First-principles data

HSE06@PBE gives the V_O^{0} defect (site 5 of 6) in HfZr3O8 (space group No. 25) (24-atom supercell) a calculated largest energy gap near the Fermi level of 3.413 eV and a calculated E_gap (HOMO-LUMO) of 1.987 eV.

HSE gives CdPbSSe (space group R3m) a calculated largest energy gap near the Fermi level of 1.173 eV and a calculated E_gap (HOMO-LUMO) of 1.173 eV.